| Compound | Space group | Case | Theory | Remark | Result | measured |
|---|---|---|---|---|---|---|
| 8H-CSi | - | aluminum incorporated on the carbon sublattice (Al$_{C}$), site 2b at 1/3 2/3 0.22 | HSE | further charges may be stable | transition level above valence band (0/-1) 1.87 eV; transition level below conduction band (0/-1) 0.79 eV | CSi (4H, P63mc): defect level above the valence band = 201 meV (for Al, 298 K, acceptor, cubic site); CSi (phase not stated): defect level above the valence band = 198 meV (for Al, acceptor, hexagonal site) |
| As$_4$Si$_2$Sr$_3$ | C2/c | oxygen incorporated on the arsenic sublattice (O$_{As}$), site 8f at 0.24 0.43 0.25 | HSE | - | transition level above valence band (+1/0) 1.47 eV; transition level below conduction band (+1/0) 0.03 eV | - |
| akimotoite (MgO$_3$Si) | R-3 | (01-12) surface plane, O termination above O and Mg, from the bulk band edges | HSE | - | electron affinity -0.20 eV | - |
| AgBi$_2$ClSe$_3$ | P2$_1$/m | vacant chlorine site (Va$_{Cl}$), in the growth that favours it most | r2SCAN+rVV10 with HSE06 band edges | - | formation energy with Fermi level at valence band top (charge +1) 0.11 eV; formation energy with Fermi level at valence band top (charge 0) 1.21 eV; formation energy with Fermi level at valence band top (charge -1) 2.32 eV | - |
| In3(PO4)2 | I-43d | - | r²SCAN | - | energy above hull 0.0 meV/atom; cohesive energy 4.91 eV/atom; density 5.10 g/cm³ | In3(PO4)2 (cubic): density = 5.12 g/cm³ (calculated from X-ray cell) |
| Ba8Al10O5(BO3)12 | P-1 | B vacancy, site 2i at 0.07 0.43 0.33 | r2SCAN with HSE06 band edges | further charges may be stable | transition level above valence band (+1/-1) 2.52 eV; transition level below conduction band (+1/-1) 3.72 eV; transition level above valence band (-1/-2) 3.20 eV; transition level below conduction band (-1/-2) 3.04 eV; transition level above valence band (-2/-3) 3.84 eV; transition level below conduction band (-2/-3) 2.41 eV | - |
| Ca2Mg2In2N | I41/amd | (100) surface, ending in Ca2Mg2In2N over Ca2Mg2In2N | r²SCAN | - | tensile surface stress averaged over directions 1.5 N/m | - |
| YSc5N6 | C2/m | Mg on Y's site, in the growth that favours it most | r2SCAN with HSE06 band edges | - | formation energy with Fermi level at valence band top (charge 0) 0.95 eV; formation energy with Fermi level at valence band top (charge -1) 0.95 eV | - |